Crystal & Space group & System & Theory & Remark & Result \\
\hline
metallic rhodium & No. 225 & Sn solute atom at the (111) surface, vicinal (332) face without reconstruction, 12.3 Å terraces separated by close-packed B ledges (triangular microfacets), one ledge-attached Sn adatom per 8.0 Å of ledge & PBEsol & converged only to about 0.04 eV & change in the work function from the clean surface's 0.00 eV \\
protolytic ligand substitution of HfF$_{4}$(g) with CH$_{3}$C(O)OH(g) that produces Hf(CH$_{3}$C(O)O)F$_{3}$(g) and releases HF(g) & - & - & transition-state theory with Eckart tunneling on ωB97M-V//ωB97X-D3(BJ) & this method missed its lab check on rates; overstated, as the saddle lies below the reactants & log10 of the reaction probability per collision (100 °C, high-pressure limit) -1.2; log10 of the reaction probability per collision (200 °C, high-pressure limit) -2.0; log10 of the reaction probability per collision (300 °C, high-pressure limit) -2.6; log10 of the reaction probability per collision (400 °C, high-pressure limit) -2.9 \\
amorphous In-Ga-Zn oxide (In:Ga:Zn = 10:1:1) & - & O atom (neighbours Zn at 1.91 Å (which has 4 O), In at 2.11 Å (6 O), In at 2.14 Å (6 O)), defect-free, quenched sample 6, 1 eV broadening, energy scale calibrated to ZnO's measured peak & LAK with a full core hole on r2SCAN geometries & such values missed their lab check; a learned potential made the glass & onset of the O K-edge absorption (where the cross-section reaches 0.25 Mb) 531.24 eV; centroid of the O K-edge absorption (over 528 to 548 eV) 538.14 eV; peak energy of the O K-edge absorption (1st of 3 peaks) 533.1 eV; peak energy of the O K-edge absorption (2nd of 3 peaks) 537.8 eV; peak energy of the O K-edge absorption (3rd of 3 peaks) 545.9 eV \\
Sc- and H-doped o-Hf$_{0.5}$Zr$_{0.5}$O$_{2}$ (Pca2₁), Sc on 3.12% of cation sites and H on 1.56% of anion sites & - & stress-free, single Zr$_{16}$Hf$_{15}$ScO$_{63}$H special quasirandom structure, lowest-barrier path found without constraints for polarization reversal in 32 formula units & LDA & not checked against measurements & switching barrier 53.1 meV per formula unit \\
N substituting for O near the a-HfO$_{2}$/a-In$_{2}$O$_{3}$ interface & - & 0.6 Å deep in a-In$_{2}$O$_{3}$, measured from interface 1 & HISS & one site in one model; a metastable level in HSE06; the glass itself may hold the carrier; includes a wider rearrangement of the stack; the same calculation in HSE06 missed its lab check & transition level above valence band of amorphous In2O3 (+4/+3) 2.81 eV; transition level above valence band of amorphous In2O3 (+3/+2) 2.42 eV; transition level above valence band of amorphous In2O3 (+1/0) 2.56 eV \\
hafnium zirconate & No. 7 & strontium on the hafnium site ($\mathrm{Sr_{Hf}}$), net magnetization 1 μB (q = +1), 0 μB (q = 0) & DD-r2SCAN & the same atoms are lower as another defect; from an extrapolated curve; such values missed their lab check & relaxation energy (charge +1, from the geometry of charge 0) 1.27 eV; Huang Rhys factor (charge +1, from the geometry of charge 0) 33 \\
AlInS$_{3}$ monolayer, α-In$_{2}$Se$_{3}$ structure, sulfur-aluminum-sulfur-indium-sulfur from the bottom & - & reversed polarity (4-fold metal at top), cell clamped to the polar one (4-fold metal at bottom) & PBEsol & not checked against measurements & energy relative to the polar form 114.20 meV per 5-atom cell; electrostatic potential step (vacuum above minus below) 1.691 V \\
molybdenum & No. 229 & suspended (111)-oriented film, 1.18 nm in thickness,, 13-atomic-layer slab, ordered H adsorption on the top side at 5.8 × 10¹⁴ atoms/cm², conduction along [10-1] at 300 K, site-projected within atomic spheres & r2SCAN & - & share of the ballistic conductance (layer 12 from the top) 5.2 %; share of the ballistic conductance (layer 13 from the top) 12.3 % \\
gaseous FeH & - & name: iron monohydride & CCSD(T)//ωB97X-D3(BJ) & spin-contaminated & adiabatic electron affinity 0.93 eV \\
diamond cubic elemental silicon & - & sulfur–gold complex ($\mathrm{S_{Si}}$–$\mathrm{Au_{Si}}$), charge 0, spin 1/2, about Cs symmetry, nucleus: S with 3 Si at 2.31 Å and 1 Au at 2.77 Å, part of the defect, 2.77 Å from the atom with the most spin & HSE06 & the isotropic part lacks core polarization & isotropic ³³S hyperfine coupling a -1.10 MHz; axial ³³S hyperfine coupling b (A∥ = a + 2b) 0.50 MHz \\
amorphous HfO$_{2}$ with 6.7 F atoms/nm² & - & C atom (bonded to H and 3 F) of intact adsorbed CHF3, adsorbed at an areal density of 0.84/nm² & r2SCAN on r2SCAN+rVV10 geometries & one small patch, and a learned potential made the glass; the surface is metastable, as it has a lower form & Bader charge of C (ground state) 1.79 e \\
zinc-blende ZnS & No. 216 & zinc–sulfur divacancy ($\mathrm{V_{Zn}}$–$\mathrm{V_{S}}$), charge state 0 & r2SCAN & - & Bader charge of S (mean over 3 atoms 2.8 Å from the defect's centre) -0.89 e; Bader charge of Zn (mean over 3 atoms 3.4 Å from the defect's centre) 0.91 e; Bader charge of Zn (mean over 6 atoms 3.9 Å from the defect's centre) 0.93 e; Bader charge of Zn (mean over 3 atoms 4.7 Å from the defect's centre) 0.93 e; Bader charge of S (one atom 4.8 Å from the defect's centre) -0.94 e \\
alpha-aluminium oxide & No. 167 & chromium on the aluminum site ($\mathrm{Cr_{Al}}$), charge -2, spin 5/2, about C3 symmetry, nucleus: O with 3 Al at 1.78 to 1.87 Å, 2.5 Å from the atom with the most spin, mean of 3 alike & r2SCAN on HSE06 geometries & in a test radical the isotropic part was over 25% off the all-electron value & isotropic ¹⁷O hyperfine coupling a -10.6 MHz; axial ¹⁷O hyperfine coupling b (A∥ = a + 2b) -1.20 MHz \\
aluminium arsenide & No. 216 & relaxed (111)[11-2] shear, constant hydrostatic P = 8 GPa, stress and strain measured from the pressurized state & r2SCAN & - & true shear stress (at 42% shear strain) 4.60 GPa \\
amorphous indium gallium zinc oxide with an atomic ratio of In:Ga:Zn = 2:1:2 & - & O atom (bonded to 2 In, 1 Ga and 1 Zn; 3.19 Å from the defect) at an O vacancy holding one H (charge +1; as H on metal; the missing O was bonded to 1 In, 1 Ga and 1 Zn; nearest metals Ga at 1.9 Å, Zn at 2.2 Å, Zn at 2.7 Å, In at 3.0 Å and Ga at 3.7 Å) & HSE06 on r2SCAN geometries & such values missed their lab check; a learned potential made the glass & quadrupole coupling C_Q of ¹⁷O -2.40 MHz \\
stibnite antimony(III) sulfide & - & nitrogen on the sulfur site ($\mathrm{N_{S}}$), 4c site, 3-fold coordinated by antimony, average site–Sb distance 2.75 Å & r2SCAN+rVV10 with HSE06 band edges & a charge may not be stable; an unsure finite-size correction; this method missed its lab check & transition level above valence band (+5/+4) 0.18 eV; transition level below conduction band (+5/+4) 1.65 eV \\
the reaction Ir(MeCp)(chd)* + O* → Ir(cyclo[C(CH2)CHCHCHCH])(chd)* + OH* on Ir(100) & - & chd: 1,3-cyclohexadiene & RPBE//rev-vdW-DF2 & an adsorbate's ring lies on the surface, and has nearly left its metal & activation barrier from the separately adsorbed reactants 1.10 eV \\
monoclinic P21/c Hf$_{0.5}$Zr$_{0.5}$O$_{2}$ co-doped with Sc (6.25%) and W (3.12%) on the cation sublattice & - & cell and ions relaxed to zero stress, single Zr$_{15}$Hf$_{14}$Sc$_{2}$WO$_{64}$ SQS cell & r2SCAN+rVV10 & not checked against measurements & calculated band gap (counting any defect levels) 2.8 eV \\
gas-phase dissociation Nb(SiMe3)F4⁺ (rearranged) → NbF4⁺ + SiMe3 & - & - & ωB97M-V//ωB97X-D3(BJ) & not checked against measurements & dissociation energy at 0 K 3.34 eV \\
(110)-oriented NiAl with 8.7 × 10¹⁴ chlorine atoms/cm² added to its bare surface & - & recoil ejection of Cl from the surface, kick along the outward normal to the Cl atom, which has 1 Cl-Ni and 2 Cl-Al bonds to the surface and is outermost, 0.92 nm² cell at 0 K & PBEsol on r2SCAN geometries & not checked against measurements & frozen-atom removal energy (to take neutral Cl far away with every atom frozen) 3.83 eV \\
O vacancy with 2 neighboring O replaced by 2 N, near the a-La$_{2}$O$_{3}$/a-SiO$_{2}$ interface & - & 1.8 Å deep in a-La$_{2}$O$_{3}$, measured from interface 1 & HSE06 & one site in one model; involves a charge at which two N have bonded as N2 or its anion; the defect moves or rebonds away from this site; includes a wider rearrangement of the stack; an unsure charge correction; this method missed its lab check & transition level above valence band of amorphous La2O3 (+6/+5) 2.19 eV; transition level above valence band of amorphous La2O3 (+2/0) 3.47 eV \\
non-crystalline In$_{2}$O$_{3}$ & - & O atom (bonded to 5 In; 2.35 Å from the defect) at an O vacancy holding one H (charge +1; as H on metal; the missing O was bonded to 3 In; nearest metals In at 2.1 Å, In at 2.2 Å, In at 2.3 Å, In at 3.1 Å and In at 3.2 Å) & r2SCAN & such values missed their lab check; a learned potential made the glass & quadrupole coupling C_Q of ¹⁷O -3.18 MHz; field-gradient asymmetry η 0.26 \\
SnSSe/SnS$_{2}$ heterobilayer (SnSSe on top, ordered Se-Sn-S from the bottom) at the midpoint between the AbC AcB and AbC BaC stackings & - & anion positions in capital letters, lowest plane first, strained to remove the lattice mismatch & r2SCAN+rVV10 & not checked against measurements & energy relative to AbC AcB stacking 16.64 meV per unit cell; interlayer spacing between the facing atomic planes 3.251 Å; electrostatic potential step (vacuum above minus below) -267.1 mV \\
a-Ga-Zn-O (cation ratio Ga:Zn = 1:1) & - & Zn atom (neighbours O at 1.93, 1.95 and 1.99 Å; nearest metal Zn at 2.89 Å; 1.74 Å from the defect) at an O vacancy with one H 3.2 Å away (charge 0; as H on metal; the missing O was bonded to 2 Ga and 1 Zn; the metals nearest to the vacant site are Ga at 1.6 Å, Zn at 1.7 Å, Zn at 2.6 Å, Ga at 3.1 Å and Ga at 3.2 Å) & HSE06 on r2SCAN geometries & a learned potential made the glass; this form is never the stable one in HSE06 & net s spin on the atom (in its PAW sphere) 0.029 electrons; net p spin on the atom (in its PAW sphere) 0.042 electrons; net d spin on the atom (in its PAW sphere) 0.012 electrons \\
a-In-Ga-O (cation ratio In:Ga = 1:2) & - & O atom (bonded to 1 In and 2 Ga at 1.82 to 2.05 Å), defect-free, melt-quenched sample 8 & HSE06 on r2SCAN geometries & such values missed their lab check; a learned potential made the glass & quadrupole coupling C_Q of ¹⁷O 5.00 MHz \\
monoclinic zirconium oxide & No. 14 & selenium on the oxygen site ($\mathrm{Se_{O}}$), charge +1, spin 1/2, on the O site with 3 Zr at a mean 2.09 Å, about C1 symmetry, nucleus: O with 3 Zr at 2.06 to 2.27 Å, 2.42 Å from the atom with the most spin & r2SCAN on HSE06 geometries & this charge is never the stable one; in a test radical the isotropic part was over 25% off the all-electron value & isotropic ¹⁷O hyperfine coupling a -56.3 MHz; axial ¹⁷O hyperfine coupling b (A∥ = a + 2b) -36.0 MHz \\
amorphous InGaZnO$_{4}$ slab bearing 6.9 OH per square nanometer of surface & - & band of the Si-O stretch of OH bonded to Si (mixed with the Si-O stretch of O bonded to Ga and Si; one mode per cell) at the reacting site after the step O-Si(SiCl3)Cl2* + H2O → O-Si(SiCl3)Cl(OH)* + HCl (earlier: Si2Cl6 binds at O-H and loses Cl as HCl; SiCl3 = trichlorosilyl), 1.2 nm² supercell & r2SCAN+rVV10 & such values missed their lab check in r2SCAN+rVV10; one small patch, and a learned potential made the glass; the product may have lower forms & harmonic wavenumber 936 cm-1; harmonic wavenumber with D in place of H 938 cm-1 \\
amorphous indium gallium zinc oxide with an atomic ratio of In:Ga:Zn = 3:2:1 & - & Ga atom (bonded to 5 O at 1.87 to 2.07 Å), defect-free, melt-quenched sample 3 & r2SCAN & such values missed their lab check; a learned potential made the glass & quadrupole coupling C_Q of ⁷¹Ga 19.1 MHz; field-gradient asymmetry η 0.74 \\
ScAl intermetallic & No. 221 & rhenium diffusion by exchange with a vacancy, on the Al sublattice, in a pair with one Al vacancy & RPBE on r2SCAN geometries & not checked against measurements & solute-vacancy binding energy (positive if they attract) -0.03 eV \\
hydroxylated α-cristobalite SiO$_{2}$(101) (single silanols, 4.9 OH/nm²) & - & reaction O-Si(OH)(OEt)2* + H2O → O-Si(OH)2(OEt)* + EtOH (co-reactant's ligand exchange; following O-H* + Si(OEt)4 → O-Si(OEt)3* + EtOH and then O-Si(OEt)3* + H2O → O-Si(OH)(OEt)2* + EtOH; the grafted Si is bonded to one O of the surface), 1.63 nm² surface cell & HSE06-D3(BJ)//r2SCAN+rVV10 with a ωB97M-V cluster correction & r2SCAN+rVV10 missed its lab check on barriers; a higher saddle may lie on the way & activation barrier (from the adsorbed state) 1.41 eV; transition-state energy (relative to the separated reactants) 0.66 eV; reverse barrier (from the adsorbed products) 1.32 eV \\
the reaction CH2CCHCCH2* → CH2CCCCH2* + H* on Sc/Si-terminated ScSi(010) (axes c < a < b) & - & - & optB88-vdW//rev-vdW-DF2 & the same calculation in rev-vdW-DF2 missed its lab check & activation barrier from the adsorbed reactant 1.26 eV \\
zinc-blende SiGe & No. 216 & gold on the silicon site ($\mathrm{Au_{Si}}$), chemically ordered alloy, total spin moment of 0 μ_B in the -1 charge state and 1 μ_B in the -2 charge state & HSE06 & the spin is unsure; the same atoms are lower as another defect; such values missed their lab check & emission width at 0 K (hole capture at charge -2) 0.09 eV \\